DFT results

When FePd₆Bi(111) surface (space group No. 225) (sites: 1) is calculated with RPA, on RPBE's structures, the E_ads(O) from the RPA is 0.44 eV, the RPA adsorption energy of CO is -0.95 eV and the RPA relative adsorption energy Ead(O) − Ead(CO) is 1.39 eV.

When NiRhTe₄(311̄) surface (space group No. 12) (sites: 2) is calculated with RPA, on RPBE's structures, the E_ads(O) from the RPA is 2.10 eV.

When the (001) surface of ScRhSi (space group Pnma) is calculated with RPA, on RPBE's structures, the E_ads(O) from the RPA is -2.51 eV.

When the (112) surface of Rh4Zn3Sb (space group I4/mmm) (sites: 1) is calculated with RPA, on RPBE's structures, the E_ads(O) from the RPA is 0.68 eV, the RPA adsorption energy of CO is -1.63 eV and the RPA relative adsorption energy Ead(O) − Ead(CO) is 2.31 eV.